Crystal  Symmetry  System  Method  Remark  Result
VAlC2  P63mc  -  DFT-LDA  doubtful  harmonic average of the effective mass of holes over crystal directions 1.268 m₀
ordered In0.75Ga0.25Se0.75S0.25  Cm  nanosheet, 2 layers  HSEsol  -  calculated direct gap E_g,dir 1.911 eV
Ru  -  (10-10) film, about 12 Å thick, with Co for the outermost Ru  AM05  -  magnetization M 0.32 Bohr magnetons per atom
ordered Sc0.5In0.25Ga0.25N  P4/mmm  (110)-oriented surface, 4.5 Å film  GGA-PBEsol  -  calculated bandgap energy 0.25 eV